Simulation summary

With HSE, we obtain for a defect pair of a P dopant on a Si site and a H interstitial defect in β-Si₃N₄ (spin-polarized, total moment 0 μB at charge state +2 and 1 μB at charge state +1, not the lowest-energy structure but a metastable one at charge state +2) (remark: a lower electronic state was found; it has rearranged away from the named sites; one charge is never the lowest (negative U); the pair isn't bound at some charges; one vibration describes it poorly; such values missed their lab check) a Huang Rhys factor (charge +2, from the geometry of charge +1) of 14, an effective phonon energy (charge +2, along the +2/+1 configuration coordinate) of 342 meV and an effective phonon energy (charge +1, along the +2/+1 configuration coordinate) of 65 meV.